Compound; System; Theory; Remark; Shortest As-Ru bond length between adsorbate and surface [angstrom]
AsH3 on Ru(0001) with one hcp-hollow O per four surface Ru atoms in a (2×2) arrangement; molecular adsorption, coverage 0.99 nm⁻²; rev-vdW-DF2; at best metastable, as a reacted form is lower in r2SCAN+rVV10; 2.46